First-principles data

Formula & System & Functional & Remark & Result \\
\hline
gaseous MnH2 & name: manganese dihydride & PBE0-D3(BJ)//ωB97X-D3(BJ) & - & adiabatic electron affinity 0.40 eV \\
gaseous BMe2(AsH3) & name: (arsine)dimethylboron & CCSD(T)//ωB97X-D3(BJ) & not checked against measurements; the neutral has a lower form; this method's vertical and adiabatic electronic energies are in an impossible order, so at least one is poor & adiabatic electron affinity (the anion is rearranged) 3.51 eV \\
gaseous TiF4(CO) & name: carbonyltetrafluorotitanium & B2GP-PLYP-D3(BJ)//ωB97X-D3(BJ) & not checked against measurements & adiabatic electron affinity (the anion is in loosely held pieces) 1.59 eV; anion vertical detachment energy (the anion is in loosely held pieces) 2.68 eV \\
gaseous Mo(CO)5(PH3) & name: pentacarbonyl(phosphine)molybdenum & r2SCAN-D4//ωB97X-D3(BJ) & not checked against measurements & adiabatic electron affinity (the anion is in loosely held pieces) 0.91 eV; anion vertical detachment energy (the anion is in loosely held pieces) 2.17 eV \\
gaseous Cu(acac)(py) & name: (acetylacetonato)(pyridine)copper & PBE0-D3(BJ)//ωB97X-D3(BJ) & not checked against measurements & adiabatic electron affinity 0.45 eV; anion vertical detachment energy 0.61 eV \\
gaseous FeCl2(CO)3 & name: tricarbonyldichloroiron & r2SCAN-D4//ωB97X-D3(BJ) & not checked against measurements; a ground state's spin is unsure; this method's vertical and adiabatic electronic energies are in an impossible order, so at least one is poor & adiabatic electron affinity 3.86 eV \\
gaseous BMe2(OMe2) & name: (dimethyl ether)dimethylboron & ωB97M-V//ωB97X-D3(BJ) & not checked against measurements; the ion is at best metastable & adiabatic electron affinity (the anion is in loosely held pieces) -0.07 eV \\
gaseous Co(CO)2(NO)(NH3) & name: amminedicarbonyl(nitrosyl)cobalt & r2SCAN-D4//ωB97X-D3(BJ) & not checked against measurements & adiabatic electron affinity (the anion is in loosely held pieces) 1.17 eV \\
gaseous Sb(NHMe)3 & name: tris(methylamido)antimony & B2GP-PLYP-D3(BJ)//ωB97X-D3(BJ) & not checked against measurements; the ion is at best metastable & adiabatic electron affinity -0.40 eV; anion vertical detachment energy 0.70 eV \\
gaseous Zr(NMe2)3(O2CH) & name: tris(dimethylamido)(formato)zirconium & PBE0-D3(BJ)//ωB97X-D3(BJ) & not checked against measurements; the ion is at best metastable & adiabatic electron affinity -0.17 eV; anion vertical detachment energy 0.28 eV \\
gaseous Ti(O)H & name: hydridooxotitanium & B2GP-PLYP-D3(BJ)//ωB97X-D3(BJ) & this method's mean absolute error is over its lab check's limit & adiabatic electron affinity 1.07 eV \\
gaseous LaH(iPr) & name: hydrido(isopropyl)lanthanum & ωB97M-V//ωB97X-D3(BJ) & not checked against measurements & adiabatic electron affinity (the anion is rearranged) 0.56 eV \\
gaseous Fe(CO)4(NMe3) & name: tetracarbonyl(trimethylamine)iron & B2GP-PLYP-D3(BJ)//ωB97X-D3(BJ) & not checked against measurements; the double hybrid and the other functionals disagree; spin-contaminated & adiabatic electron affinity (the anion is in loosely held pieces) -0.30 eV \\
gaseous Cu(NH3) & name: amminecopper & r2SCAN-D4//ωB97X-D3(BJ) & not checked against measurements & adiabatic electron affinity (the anion is in loosely held pieces) 0.78 eV; anion vertical detachment energy (the anion is in loosely held pieces) 1.46 eV \\
gaseous Zr(NHtBu)(OMe)3 & name: (tert-butylamido)trimethoxozirconium & r2SCAN-D4//ωB97X-D3(BJ) & not checked against measurements; the ion is at best metastable & adiabatic electron affinity -0.30 eV; anion vertical detachment energy 0.60 eV \\
gaseous BH2(AsH3) & name: (arsine)dihydridoboron & PBE0-D3(BJ)//ωB97X-D3(BJ) & not checked against measurements; the neutral has a lower form; this method's vertical and adiabatic electronic energies are in an impossible order, so at least one is poor & adiabatic electron affinity (the anion is rearranged) 3.35 eV \\